Simulation summary

OFR2 gives PtAg3 (I4/mmm, no. 139) (on the lattice of PtZn3) a theoretical band gap E_g of 0.0 eV.
HSE06 predicts that ZrTa2WC4 (C2/m, no. 12) has a theoretical band gap E_g of 0.0 eV.